First-principles data

1. amorphous InGaZnO4, reaction Ga-O + HBr → Ga-Br + H-O of one molecule with one Ga-O bond, at one 1.87 Å bond picked for a low transition state, with the attacked Ga bonded to 5 O, and the leaving O to 2 Ga and 1 Zn at angles of 115° and 123° to the bond, in the product: r²SCAN+rVV10 (remark: a learned potential made the glass; other bonds change too; the molecule falls apart with no barrier; the attacked bond doesn't fully break) Bader charge on Ga at the site of attack 1.94 e, AIM charge on the departing oxygen atom -1.32 e, Bader charge q of the Br from the incoming molecule -0.59 e, AIM charge on the hydrogen atom being transferred 0.64 e
2. AlH3(N(CH3)3) adsorbed on Al/Ni-terminated NiAl(110) precovered with 2.4 dmap per nm², 1.64 nm² cell, dmap: 1-dimethylamino-2-propoxide: rev-vdW-DF2 (remark: this method missed its lab check on clean surfaces; the layer has a lower arrangement that the search missed) E_ads (negative if bound) -1.73 eV
3. α-cristobalite SiO2(101) with 4.9 single silanols per nm², O atom (in C3H9O4Si; bonded to 2 O) of the adsorbed product of the step O-SiHMe(OEt)* + O3 → O-SiMe(OEt)(OOOH)* (earlier: SiHMe(OEt)2 binds at O-H and loses OEt as EtOH), coverage 0.61 per nm²: PBEsol ΔSCF on r²SCAN+rVV10 geometries (remark: not checked against measurements; the product may have lower forms; less sure, as electrons probably drifted into a level that the hole pulls down) ΔBE(O 1s) relative to the O atom bonded to 2 O atoms in O₃(g) -6.16 eV
4. o-hafnium dioxide [Pca2₁], complex formed by H in an interstitial position and Si at the Hf position, charge 0, spin 1/2, about C1 symmetry, nucleus: O with 3 Hf at 2.06 to 2.13 Å, 2.78 Å from the atom with the most spin: HSE (remark: this charge is never the stable one; the electron may be partly the host's own) isotropic part of the ¹⁷O hyperfine tensor -18.8 MHz, ¹⁷O dipolar hyperfine coupling T (A∥ = a_iso + 2T) -3.83 MHz, ¹⁷O quadrupolar coupling constant C_Q 1.57 MHz, EFG asymmetry parameter η 0.78, atomic spin population (Voronoi partitioning) 0.033 electrons, atomic s spin population ρ_s (PAW sphere) 0.002 electrons
5. interstitial H close to the interfaces between SiO₂ and both polar basal faces of 4H-SiC (model 3), 0.1 Å into the amorphous SiO2 from interface 2, the C face, (000-1), of 4H-SiC against SiO2, bonded to 1 C at charge +1, bonded to 1 Si at charge -1: HISS (remark: one site in one model; its depth differs with its charge; the same calculation in HSE06 missed its lab check) disproportionation energy U_eff for 2 D^q → D^(q+1) + D^(q−1), q = 0 -1.31 eV
6. reaction Ni(dmap)2* → Ni(CH3N(CH3)CHCH(CH3)O)(dmap)* + H* on Ni/Si-terminated NiSi(111) precovered with 5.2 Cl per nm², 1.54 nm² cell, dmap: 1-dimethylamino-2-propoxide: harmonic transition-state theory on optB88-vdW//rev-vdW-DF2 (remark: the same calculation in rev-vdW-DF2 missed its lab check on clean surfaces' barriers; the layer rearranges into a higher form than its reference, and a lower one may exist; the search may have missed a lower arrangement of the layer; may be too fast, as any rise to the separated fragments isn't counted) log10 of the rate constant of the forward reaction in s⁻¹ at 200 °C 1.6, log10 of the rate constant of the forward reaction in s⁻¹ at 300 °C 3.6, log10 of the rate constant of the forward reaction in s⁻¹ at 400 °C 5.0, log10 of the unblocked reaction probability per gas-surface encounter at 300 °C (no blocking by the layer) 0.0
7. [Ti(NH₃)(OH)(H₂O)₄]²⁺ in aqueous solution, octahedrally coordinated, doublet spin state: ωB97M-V/SMD//B3LYP-D4 with no outer waters Ti-NH3 bond order (Wiberg) 0.38, Wiberg bond order of the Ti–hydroxide bond 1.04, lowest Wiberg index between titanium and an aqua ligand 0.27, highest Wiberg bond index (WBI) between Ti and a coordinated water molecule 0.36
8. zincblende gallium(III) arsenide [F-43m], Os at the Ga position, overall spin moment 1 μB when the defect charge is 0, 2 μB when it is -1: r²SCAN (remark: the spin is unsure; one charge would lose its carrier to a band; such energies were too low in their lab check) vertical optical emission energy, defect to valence band, charge -1 before capture 0.93 eV
9. H-passivated InN(000-1), reaction NH2(g) + H* → NH3(g) (abstraction by a radical) at a surface N atom, fractional H surface coverage 0.75, slab supercell with 1.30 nm² surface area per side: transition-state theory on r²SCAN+rVV10 (remark: this method missed its lab check on barriers; the barrier may be largely the molecule's release from another site) log₁₀ of the rate of crossing the barrier from the gas, per free site, in s⁻¹, at p = 1 Torr and T = 400 °C 4.0, log₁₀ of the rate of crossing the barrier from the gas, per free site, in s⁻¹, at p = 1 Torr and T = 550 °C 4.0, log₁₀ of the rate of crossing the barrier from the gas, per free site, in s⁻¹, at p = 1 Torr and T = 700 °C 3.9, log10 of the rate coefficient in s⁻¹ for crossing the barrier out of the adsorbed state at 400 °C 9.9, log10 of the rate coefficient in s⁻¹ for crossing the barrier out of the adsorbed state at 550 °C 10.6, log10 of the rate coefficient in s⁻¹ for crossing the barrier out of the adsorbed state at 700 °C 11.0
10. reaction Ni(iPr-amd)2(g) + 2 SiH4(g) → NiSi2(s) + 2 CH3CH(CH3)NCHCH3(g) + 2 CH3CHCH2(g) + H2(g) + 2 NH3(g), iPr-amd: N,N'-diisopropylacetamidinate: ωB97M-V with measured sublimation enthalpies and rev-vdW-DF2's formation energy of the solid (remark: this method missed its lab check) heat of reaction at 298 K (ΔH) -1.79 eV
11. beta-Ga2O3 [C2/m], Hf on Ga's site next to Li on Ga's site, in its lowest form at each charge: HSE (remark: the supercell may bias an open shell's anisotropy; not checked against measurements) Fermi level above E_V at which the stable charge state changes between 0 and -1, for a hydrostatic volume change of -1.5% 1.151 eV, Fermi level above E_V at which the stable charge state changes between 0 and -1, for a hydrostatic volume change of +1.5% 1.156 eV, thermodynamic transition level ε(0/-1) relative to the valence band maximum under -2% biaxial strain in the (001) plane 1.129 eV, thermodynamic transition level ε(0/-1) relative to the valence band maximum under +2% biaxial strain in the (001) plane 1.060 eV, thermodynamic transition level ε(0/-1) relative to the valence band maximum, uniaxial stress along [100] giving -1% strain 1.148 eV, thermodynamic transition level ε(0/-1) relative to the valence band maximum, uniaxial stress along [100] giving +1% strain 1.155 eV
12. gaseous TeMe(OSiMe3), name: methyl(trimethylsiloxo)tellurium: ωB97X-D3(BJ) central atom–ligand distance d(Te–C) 2.111 Å, Te-O internuclear distance 1.951 Å, bond angle ∠(C–Te–O) 95 degrees
13. atomic Cl on the Si-terminated hexagonal MoSi2(10-11) surface, chlorine coverage of 1.4 nm⁻², most stable position: rev-vdW-DF2 (remark: this method missed its lab check on pure metals) chemisorption energy of Cl relative to HCl(g) − ½ H₂(g), negative if exothermic -1.31 eV
14. bare Mo(110), one impact of a neutral 50 eV Ar atom, incident at 75° from the normal, on a line that passes 1.79 Å from Mo at the top and 1.24 Å from Mo at the top, slab at 0 K, depths below the host's highest atom, negative above it: r²SCAN molecular dynamics (remark: one trajectory, not a mean) ΔE_pot at 205.2 fs 0.28 eV
15. tetragonal titanium trialuminide (TiAl₃) [I4/mmm], Y diffusion by exchange with a vacancy, occupying the Al lattice site, associated with a missing Al atom: optB86b-vdW on r²SCAN geometries (remark: not checked against measurements) E_b(solute–vacancy), with E_b > 0 for attraction 0.56 eV
16. Si_2O≡Si dangling bond near the Si(001)/HfO₂ interface, 0.4 Å into the Si from interface 1, the upper (001) face of Si against HfO2, total charge 0, reaction: Si• + HCl → Si-Cl + H: LC-ωPBE (remark: one path at one site in one model; an end point may not be fully relaxed; not checked against measurements) reaction energy ΔE_r with non-interacting reactants and non-interacting products 0.56 eV
17. CF₂ on GaN(10-10) with every top Ga capped by one OH and every top N capped by one H, intact molecule, surface coverage 1.01 nm^-2: r²SCAN+rVV10 (remark: not checked against measurements; at best metastable, as a reacted form is lower in r2SCAN+rVV10; a bond of the surface opens) adsorption energy E_ads (negative = exothermic) -1.17 eV
18. a-InGaZnO (In:Ga:Zn = 1:3:6), Zn atom (bonded to 4 O at 1.94 to 2.06 Å), quenched structure 6, no defects: r²SCAN with semicore states (remark: such values missed their lab check; a learned potential made the glass) ⁶⁷Zn NMR quadrupolar coupling parameter C_Q 27.9 MHz
19. hafnon (hafnium orthosilicate), complex formed by H in an interstitial position and Y at the Hf position, most stable configuration of each charge state: HSE (remark: the supercell may bias an open shell's anisotropy; not checked against measurements) ΔE_f (q = +1, E_F = E_VBM) at a hydrostatic volume change ΔV/V_0 = -1.5% 228 meV, ΔE_f (q = +1, E_F = E_VBM) at a hydrostatic volume change ΔV/V_0 = +1.5% -226 meV, ΔE_form (-2% biaxial strain, (001) plane, q = +1, E_F at VBM) 396 meV, ΔE_form (+2% biaxial strain, (001) plane, q = +1, E_F at VBM) -381 meV, change in defect formation energy at -1% strain under uniaxial stress along [100] for charge state +1, most favorable orientation, Fermi level at the VBM 67 meV, change in defect formation energy at +1% strain under uniaxial stress along [100] for charge state +1, most favorable orientation, Fermi level at the VBM -114 meV
20. gaseous TePh2⁻, doublet, anion of: diphenyltellurium: ωB97X-D3(BJ) (remark: the ion is at best metastable) central atom–ligand distance d(Te–C) 2.270 Å, θ(C–Te–C) 140 degrees
21. cubic zirconium mononitride (ZrN) [Fm-3m], Ga interstitial migration: optB86b-vdW on r²SCAN geometries (remark: not checked against measurements) E_m (3D) 2.80 eV, solution energy at the highest saddle point, relative to bulk Ga 10.96 eV, energy cost of the true interstitial over the most stable form, where it replaces a host atom on its site 1.96 eV, direct interstitial hopping barrier (no intermediate substitutional configuration) 0.84 eV
22. Ti-doped GaN (P63mc, 2.78% of Ga sites substituted, 1.2×10²¹ cm⁻³), supercell with periodic neutral dopants, lattice constants from r2SCAN for the undoped host, m site, no spin-orbit: HSE06 on r²SCAN geometries (remark: not checked against measurements; another form is close in energy, and other methods may prefer it) band centre of the lowest spin-minority Ti d band within the conduction band, measured from the valence band maximum 5.60 eV, bottom of the lowest Ti d level in the minority-spin channel of the conduction band, relative to the valence band maximum 5.28 eV, top of the lowest minority-spin Ti d level in the conduction band above the valence band edge 5.94 eV, filling fraction of the lowest-lying minority-spin Ti d state in the conduction band 0.0 %, fraction on Ti of the lowest Ti d level in the minority-spin conduction band 52 %
23. dissociation of adsorbed Rh(CF₃C(O)CC(CF₃)O)(CO)₂ into adsorbed Rh(CO)₂ and adsorbed CF₃C(O)CC(CF₃)O on Rh(111): harmonic transition-state theory on optB88-vdW//rev-vdW-DF2 (remark: the same calculation in rev-vdW-DF2 missed its lab check on barriers; a ligand is bound by another atom than usual; the saddle has no imaginary mode on a rigid slab; the barrier may be far too high, as the path may not begin at the reactant's lowest pose) log10 k_b (s⁻¹ per site, unit coverages) at 300 °C 10.3
24. amorphous GaZnO_x (Ga/Zn = 2/1), O atom (neighbours Ga at 1.90 Å (which has 4 O), Ga at 1.91 Å (4 O), Ga at 1.93 Å (4 O); 2.78 Å from the defect) at an O vacancy (charge 0; the missing O was bonded to 2 Ga and 1 Zn; nearest metals Ga at 1.7 Å, Zn at 1.7 Å, Ga at 2.4 Å, Ga at 3.2 Å and Ga at 3.5 Å): LAK ΔSCF on r²SCAN geometries (remark: not checked against measurements; a learned potential made the glass) O 1s XPS binding energy shift vs. the mean over O atoms in the defect-free film 0.86 eV